BaSrZr2As4O16 (C2/m)
functional: PBEsol
average volume per atom: 15.5 Å³ per atom

V5Ta (P-62m)
functional: HSE12s+SOC
density of states within about 0.2 eV of the Fermi energy: 1.218 states/eV per atom